Simulation summary

r²SCAN run on Sn2Ag5Cu (Pm), uniaxially strained by -1.5% along [001] finished: longest distance from Ag to its first shell of neighbours = 3.061 Å
PBEsol run on Sn2AgAu8 (C2/m), uniaxially strained by -0.5% along [100] finished: longest distance from Ag to its first shell of neighbours = 2.933 Å, mean transverse strain = 0.193 %
r²SCAN run on Ag2Sb2SeS5 (Cm), at 3 GPa finished: longest distance from Ag to its first shell of neighbours = 2.742 Å, change in volume = -7.198 %
r²SCAN run on In4AgCuAu2Te8 (Amm2), (001)-plane biaxial strain: +2% finished: longest distance from Ag to its first shell of neighbours = 2.770 Å, strain normal to the (001) plane = -2.753 %
r²SCAN run on AgCoTa (Cmcm), uniaxially strained by +0.8% along [010] finished: longest distance from Ag to its first shell of neighbours = 3.346 Å, mean transverse strain = -0.173 %
r²SCAN run on Sn2CoCu3Ag2 (Pm), at 2 GPa finished: longest distance from Ag to its first shell of neighbours = 3.120 Å, change in volume = -1.640 %
r²SCAN run on Ag4Al3GaTe8 (Cm), -1.5% uniaxial strain along [001] finished: longest distance from Ag to its first shell of neighbours = 2.833 Å, mean transverse strain = 0.495 %
r²SCAN run on Ni4AgPdSn8 (C2/m), -3% biaxial strain in the (001) plane finished: longest distance from Ag to its first shell of neighbours = 2.867 Å, strain normal to the (001) plane = 3.038 %
r²SCAN run on SnAg2Se3 (Cmc2_1), (001)-plane biaxial strain: -1.5% finished: longest distance from Ag to its first shell of neighbours = 2.680 Å, strain normal to the (001) plane = 1.475 %
r²SCAN run on silver metasilicate (Ag2SiO3) (P2_12_12_1), (001)-plane biaxial strain: +1.5% finished: longest distance from Ag to its first shell of neighbours = 2.934 Å, strain normal to the (001) plane = -2.613 %
r²SCAN run on AgCoW2 (Pmm2), at 8 GPa finished: longest distance from Ag to its first shell of neighbours = 2.836 Å, change in volume = -3.015 %
r²SCAN+D3(BJ) run on AgC4N3 (Ima2) finished: longest distance from Ag to its first shell of neighbours = 2.229 Å